Calculated properties

Within PBE0-D3(BJ) on r²SCAN+rVV10 geometries, the reaction Si-Si + HCl → Si-Cl + H-Si of one molecule with one Si-Si bond in silicon-rich amorphous SiN:H containing 13 at.% hydrogen (modeled as Si52N56H16) (one typical site, d(Si–Si) = 2.41 Å, attacked Si coordination 1 H + 2 N + 1 Si, leaving Si coordination 3 N + 1 Si, angles to the bond at the leaving atom 107°, 110°, 111°) (remark: barely checked against measurements; the glass is a bond-switching model; other bonds change too; probably about 0.2 eV too low, to judge by coupled cluster on molecules) is found to have a transition-state energy relative to the gas-phase molecule and pristine glass of 2.18 eV and an E_act with respect to the molecule's most favorable state next to the bond of 0.78 eV.
A Ga atom (bonded to 3 C, and to O of the surface) of intact adsorbed GaEt3 on MgO(100) (clean surface) (coverage 0.71 × 10¹⁴ cm⁻²) was studied in HSE06 ΔSCF on r²SCAN+rVV10 geometries (remark: not checked against measurements), where its Ga 2p3/2 chemical shift relative to Ga bonded to 3 C in gaseous triethylgallium equals -2.12 eV.
acid hydrolysis of the Si-O bond of Si(CH2CH2CF3)(OH)2-OSiH3 by H3O⁺ in water (cluster model of a low-k film or silane monolayer) (3 additional explicit water molecules, 1 M etchant, associative mechanism) was studied in r²SCAN-D4/SMD//B3LYP-D4 (remark: this method missed its lab check; probably too high, as the hydronium must stay beside the bond), where its ΔG‡(25 °C, largest rise from reactants or any earlier minimum) equals 92.0 kJ/mol and its log10(k_Eyring/s⁻¹) per bond at 25 °C with 1 mol/L etchant equals -3.3.
Within r²SCAN, an O atom (bonded to 2 In and 1 Ga; 2.66 Å from the defect) at an O vacancy (charge 0; the missing O was bonded to 2 In, 1 Ga and 1 Zn; nearest metals Ga at 1.4 Å, In at 2.0 Å, In at 2.2 Å, Zn at 2.6 Å and Ga at 3.2 Å) in amorphous multicomponent oxide with In, Ga and Zn cations in a mole ratio of 3:1:1 (remark: such values missed their lab check; a learned potential made the glass; it may ionize in a larger cell) is found to have a ¹⁷O quadrupole coupling C_Q (eQV_zz/h) of 5.35 MHz and a quadrupolar asymmetry parameter ηQ of 0.27.
The Mn-N pair (Mn on Ir's site and interstitial N) in Ir (Fm-3m) (108-site supercell, 1.80 Å apart, sharing no host neighbours, N beside 3 Ir) was studied in PBEsol on rescaled r²SCAN geometries (remark: not checked against measurements; the functionals find different magnetic states), where its E_bind (> 0 attractive, < 0 repulsive) equals 0.766 eV.
a rearranged form of fluorinated α-Al2O3(1-102), with terminal F and bridging F, after adsorbing 6.6 HF per nm² (1.22 nm² cell) was studied in r²SCAN+rVV10 (remark: a rebuilt layer, which a real surface needn't reach; from a provisional projection), where its mean ICOHP of the intact back bonds to F, O before the modification (lifted surface Al bonded to 2 F of the added atoms) equals -5.11 eV and its mean ICOHP of the intact back bonds to F, O after the modification (lifted surface Al bonded to 2 F of the added atoms) equals -5.22 eV.
Within LC-ωPBE-D3(BJ)/SMD//B3LYP-D4, the aqueous cleavage of the Si-H bond of Si(OH)-H on an edge of a ten-atom cage cut from silicon and capped with H, as on a (100) face (a cluster model of silicon) by water (helped by NH3) (extra explicit waters: 3, etchant: 1 M, mechanism: associative, path: alternative to the lowest found) (remark: this method missed its lab check) is found to have a ΔG‡(25 °C, largest rise from reactants or any earlier minimum) of 76.4 kJ/mol.
An O atom (bonded to 2 Ga and 1 Zn; 3.69 Å from the defect) at an O vacancy holding one H (charge -1; as H on metal; the missing O was bonded to 4 Zn; nearest metals Zn at 1.8 Å, Zn at 1.8 Å, Zn at 2.0 Å, Zn at 2.2 Å and Ga at 3.1 Å) in amorphous Ga-Zn oxide (Ga:Zn = 1:2) was studied in r²SCAN (remark: such values missed their lab check; a learned potential made the glass; it may ionize in a larger cell; metals trap two of the electrons, and in HSE06 such forms are almost never as stable as charge +1), where its ¹⁷O quadrupole coupling C_Q (eQV_zz/h) equals 5.11 MHz and its quadrupolar asymmetry parameter ηQ equals 0.34.
the reaction Rh(acac)(cod)* → Rh(CH3C(O)CHC(CH2)O)(cod)* + H* on Rh(211) precovered with 7.9 NH per nm² (1.78 nm² cell, acac: acetylacetonate, cod: 1,5-cyclooctadiene) was studied in rev-vdW-DF2 (remark: this method missed its lab check on clean surfaces' barriers), where its transition-state energy relative to the adsorbed reactant equals 1.16 eV.
As on Ga's site with added H near the interface of Al2O3 on As-terminated In0.5Ga0.5As(001) (top interface Al2O3/In0.5Ga0.5As(001) with As termination, no. 1, 5.5 Å on the In0.5Ga0.5As side) was studied in TASK (remark: one site in one model; a metastable level in HSE06; the passivant doesn't stay bonded at the defect; the same calculation in HSE06 missed its lab check), where its Fermi level position above the In0.5Ga0.5As VBM where the stable charge state changes between +1 and 0 equals 0.64 eV.
Within r²SCAN+rVV10, the band of the Si-O stretch of OH bonded to Si (mixed with the bend of OH bonded to Si; motion of the slab's own bonds; the higher in wavenumber of 2 such; one mode per cell) at the reacting site after the step O-H* + SiCl4 → O-SiCl3* + HCl on SiO2 (amorphous, surface OH: 4.1 nm⁻²) (1.5 nm² surface cell) (remark: not checked against measurements; one small patch, and a learned potential made the glass; the product may have lower forms; less sure, as it couples to atoms that were held) is found to have an infrared intensity I⊥ (per cell, field perpendicular to the surface plane) of 0.0 km/mol.
an interstitial C atom close to the interface between Al2O3 and 4H-SiC(0001) (3.6 Å into the 4H-SiC from interface 2, the C face, (000-1), of 4H-SiC against Al2O3, bonded to 1 C + 3 Si at charge +2, bonded to 1 C + 3 Si at charge -2, Fermi level at the VBM of 4H-SiC, against graphite) was studied in r²SCAN (remark: one site in one model; not converged with the cell's size; not checked against measurements), where its formation energy of the 0 charge state equals 3.54 eV.
Within r²SCAN, an extra Sb atom in amorphous Ni50Zr50 (relaxed from the largest voids, mean over sites) (remark: a learned potential made the glass) is found to have a Sb Bader charge at the local minimum of -0.91 e, a Sb Bader volume at the local minimum of 24.6 Å3, a magnetic moment of Sb at rest of 0 Bohr magnetons and a nearest-neighbor distance of Sb in the relaxed structure of 2.50 Å.
Within rev-vdW-DF2//r²SCAN+rVV10, the removal of one surface atom as Co(g) on I/CoSi2(111) (Si-Co-Si trilayer termination) at 8.2 I nm⁻², from the clean surface (1.10 nm² supercell) (remark: not checked against measurements; an upper bound) is found to have a ΔE_rem (minimum over sites found, any ligands supplied by the surface) of 6.77 eV.
Within DD-r²SCAN, Sb on Ge's site next to a vacancy of Ge in rutile GeO2 (P42/mnm) (in its lowest form at each charge) (remark: not checked against measurements) is found to have a defect relaxation volume in charge state -3 at EF = E_VBM of 13.1 Å3, a ΔV_rel (q = -3, EF = EC) of -12.0 Å3, a sensitivity of the defect formation energy to biaxial tensile strain in the (001) plane, charge state -3, electron chemical potential at the VBM of -390 meV/% and a strain derivative of the defect formation energy under uniaxial tension along [100], charge state -3, Fermi level at the VBM of -102 meV/%.
The reaction SnH4(g) + H* → SnH3* + H2(g) (exchange with a surface group; the molecule's Sn atom gives one of its own H atoms to the leaving group, and takes the surface's) at a surface Si atom on (111)-oriented Si surface capped with H atoms (cell area 1.15 nm²) was studied in rev-vdW-DF2//r²SCAN+rVV10 (remark: not checked against measurements), where its Ea (from the adsorbed state) equals 1.84 eV, its energy of the activated complex with the isolated reactants taken as zero equals 1.67 eV, its reverse barrier height measured from the adsorbed product state equals 2.22 eV and its overall barrier height including desorption, max(Ej − Ei) over all states i and later states j equals 1.84 eV.
an unsupported (-111) nanosheet comprising 5 cationic layers of m-Hf0.5Zr0.5O2 (P21/c) (alternately stacked Hf and Zr planes, NH replacing O at a coverage of 4 per 44 Å² cell on each face) was studied in r²SCAN+rVV10 (remark: not checked against measurements), where its average Bader charge per cation in cation layer 1 from each surface, both sides averaged equals 2.56 e, its average Bader charge per cation in cation layer 2 from each surface, both sides averaged equals 2.63 e and its average Bader charge per cation in cation layer 3 from each surface, both sides averaged equals 2.66 e.
an unsupported 7-cation-layer slab model of the (0001) surface of α-Al2O3 (corundum, R-3c) (subsurface-doped with 1 La for Al per 78 Å² cell (second cation layer), 2×2, clean, cell for indices 4.8 × 4.8 × 13.0 Å) was studied in r²SCAN+rVV10 (remark: not checked against measurements; the k-mesh can miss a band edge), where its ionisation potential of the dopant-side surface equals 4.71 eV, its ionization energy at the surface far from the dopants equals 5.75 eV, its electron affinity χ on the dopant side equals 0.77 eV, its surface electron affinity on the side of the slab furthest from the dopant atoms equals 1.81 eV and its computed E_gap (counting any surface states) equals 3.94 eV.
the homogeneous gas-phase protolytic reaction between AlH(CH3)2 and CH3SH producing Al(CH3S)(CH3)2 and H2 was studied in PW6B95-D3(BJ)//ωB97X-D3(BJ) (remark: the same calculation in ωB97M-V missed its lab check on activation energies), where its ΔH‡(298 K) relative to separated reactants on the singlet surface equals -14.4 kJ/mol.
Within r²SCAN+rVV10, Zn on 1L 1T-ZrS2 (one adsorbed atom) (remark: this method missed its lab check on barriers; a lower route may have been missed; may depend on the cell and k-mesh) is found to have a minimum activation energy for surface diffusion by hopping of 0.254 eV.
Within ωB97M-V/SMD//B3LYP-D4 with no outer waters, Sn(SO4)2²⁻ (aq) (distorted pyramidal, with the ion at the apex, singlet, ligand bound by 4 sulfuryl O; ligand, in any protonation state: sulfate) is found to have a HOMO eigenvalue of -9.817 eV, an orbital energy of the possibly diffuse LUMO of 0.685 eV, a continuum solvation free energy ΔG_solv of -814.7 kJ/mol and a total dipole moment (COM origin) of 14.97 D.
Within r²SCAN, Cl_O in amorphous In-Ga-Zn-O (In:Ga:Zn = 5:1:3) (oxygen site, original nearest neighbors: Zn 1.99 Å, In 2.05 Å, In 2.09 Å) (remark: a learned potential made the glass; not checked against measurements; one site in one model; includes a lasting rearrangement of the glass) is found to have a Fermi level, counted upwards from the conduction band minimum, at which the ion takes two electrons and parts into a neutral O vacancy and a distant ion (charge +1) of 0.94 eV.
The ligand transfer F* + Si(CH3)3(NMe2) → NMe2* + SiF(CH3)3, which hands NMe2 to a top Hf atom (originally bonded to 5 F and 3 O) on fluorinated m-HfO2(-111) with 18.3 F/nm² (1.31 nm² supercell) was studied in RPBE//r²SCAN+rVV10 (remark: not checked against measurements; the starting site has a lower form; the surface is metastable, as it has a lower form), where its E_ads before reaction (negative = bound) equals 0.54 eV, its ΔE_rxn (separated reactants → separated products) equals 0.27 eV, its E(adsorbed products) − E(separated reactants) equals 0.29 eV, its E_des(product) equals -0.03 eV and its overall reaction energy for the lowest-energy surface structure found, separated reactants to separated products equals 0.10 eV.
Within HSE06-D3(BJ)//r²SCAN+rVV10, the etch step COF2(g) → COF (on 1 P) + F (on 1 In) (COF2 breaking its C-F bond) on InP(110) at zero adsorbate coverage (1.47 nm² supercell) (remark: not checked against measurements; the path starts from an adduct; the saddle covers only a later part of the step) is found to have an intrinsic activation energy (relative to the adsorbed reactant) of 0.13 eV, a relative energy of the transition state, with the separated reactants as zero of -0.37 eV and an overall activation barrier (maximum energy increase from any state to a subsequent one) of 0.13 eV.
The N-N pair (N_O–N_O) in IGZO (InGaZnO4) (P2/m) (Ga and Zn ordered in rows, charge -1, spin 1/2, on the O site with 2 Ga and 2 Zn at a mean 2.03 Å and the O site with 2 Ga and 2 Zn at a mean 2.03 Å, about C1 symmetry, nucleus: Zn with 1 N at 1.98 Å and 3 O at 1.98 to 2.01 Å, 1.98 Å from the atom with the most spin) was studied in PBEsol on HSE06 geometries (remark: the isotropic part lacks core polarization), where its isotropic hyperfine coupling constant of ⁶⁷Zn equals -20.9 MHz and its axial hyperfine parameter b(⁶⁷Zn) (where A∥ = a + 2b) equals -2.10 MHz.
Within r²SCAN, aluminum arsenide (AlAs) (F-43m) ((111)[11-2] shear at a constant hydrostatic pressure of 4 GPa, other stress components relaxed, stress and strain relative to the hydrostatic state) is found to have a strain perpendicular to the slip plane at a shear strain of 1.4% of 0.0 %, a strain perpendicular to the slip plane at a shear strain of 3.5% of 0.0 %, a strain perpendicular to the slip plane at a shear strain of 7% of 0.0 %, a strain perpendicular to the slip plane at a shear strain of 10.5% of 0.0 %, a strain perpendicular to the slip plane at a shear strain of 14% of -0.1 % and a strain perpendicular to the slip plane at a shear strain of 17.5% of -0.2 %.
Within RPBE, diffusion of Fe along the Cu(111)–β-Si3N4(0001) coincidence boundary (lattices matched 9:1 by surface cells, in-plane rotation 0°, Si3N4 lattice strained to fit by -0.3% and -0.3%) (remark: the same calculation in r2SCAN missed its lab check; an idealized interface; may depend on the cell's width) is found to have an Em of the Fe interstitial/interstitialcy along [-101] of 1.68 eV and an Em of the Fe interstitial/interstitialcy along [1-21] of 1.68 eV.
A Ga atom (bonded to 4 O; 2.56 Å from the defect) at an O vacancy (charge +2; the missing O was bonded to 3 Ga; nearest metals Ga at 2.2 Å, Ga at 2.6 Å, Ga at 2.6 Å, Ga at 3.1 Å and Ga at 3.2 Å) in amorphous In-Ga oxide (In:Ga = 1:2) was studied in LAK on r²SCAN geometries (remark: such values missed their lab check; a learned potential made the glass; includes a lasting rearrangement of the glass), where its C_Q (e²qQ/h) of ⁷¹Ga equals 23.6 MHz.
B–O bond scission by HF(aq) in the B(OH)2-OSi(OH)3 cluster model of borosilicate glass (6 additional explicit water molecules, 1 M etchant, associative mechanism) was studied in ωB97M-V/SMD//B3LYP-D4 (remark: this method missed its lab check), where its ΔGPC relative to isolated reactants (T = 25 °C) equals 13.7 kJ/mol.
Within PBEsol ΔSCF on r²SCAN+rVV10 geometries, a surface Ga atom (bonded to 4 O, and to O of the adsorbate; 1.9 Å below the adsorbate-free surface's top heavy atom) beside the adsorbed product of the step OH* + EtOH → OEt* + H2O on hydroxylated β-Ga2O3(010), with 5.8 terminal OH and 5.8 bridging OH per nm² (coverage 0.73 per nm²) (remark: its lab check passed, but had no case like this; the product may have lower forms) is found to have a Ga 2p3/2 chemical shift referenced to the substrate's own Ga 2p3/2 line of 0.09 eV.
H interstitial in an amorphous In-Zn mixed oxide (In:Zn = 5:1 by moles of metal) (number of atoms: 174, sample index: 3) was studied in HISS + transition-state theory with r²SCAN prefactors (remark: a learned potential made the glass; the activation energy is too high, to judge by measurements; corrected for the glass's own relaxation), where its log₁₀(D / cm² s⁻¹) at 400 °C for EF = E_CBM, including trapping at q = -1 equals -9.9.
Within HSE06+rVV10 on r²SCAN+rVV10 geometries, single Hf atom on suspended single-layer 1H-MoTe2 with one V_Te in the top face (remark: not checked against measurements; assumes that the spin changes freely; leaving the opening costs more) is found to have a crossing barrier from the upper face to the lower face, with the landed adatom as initial state of 1.60 eV and a ΔE‡ for upward passage through the sheet, relative to the landing site on the lower face of 1.74 eV.